First-principles data

Within AM05, MgO4Zn3 (P3m1, no. 156) (-2.4% (11-20) biaxial strain) is found to have a hole mass (harmonic mean over directions) of 0.835 m_e.
Within PBE0@PBE, cubic BSb is found to have a calculated smallest direct gap of 4.176 eV.
ZrTi3NbN5 (I4mm) was studied in LDA, where its density of states within about 0.2 eV of the Fermi level equals 0.385 states/eV per atom.
SrTaO3 (Pm-3m) (on the lattice of BaTaO3) was studied in optB88-vdW, where its Poisson's ratio (Hill average) equals 0.277, its longitudinal speed of sound in a polycrystal equals 5.859 km/s, its transverse speed of sound in a polycrystal equals 3.254 km/s and its elastic Debye temperature equals 448.4 K.